Computed values

Zr(cyclo[C(CH2)CHCHCHCH])(MeCp) adsorbed on Al-terminated D023-ZrAl3(110) | rev-vdW-DF2 | minimum bond length from adsorbed-species zirconium to surface aluminum: 3.08 Å | d$_{min}$(Zr_ads-Zr_surf): 3.26 Å | minimum bond length from adsorbed-species carbon to surface aluminum: 2.04 Å | maximum C–C bond distance in the adsorbate: 1.50 Å | longest Zr–C bond in the adsorbed species: 2.75 Å